DFT results

Compound & Symmetry & System & Theory & Theoretical band gap [eV] \\
\hline
orthorhombic NbInO$_4$ & Cmmm & +2% equibiaxial strain in (001) & DFT (PBEsol) & 1.90 \\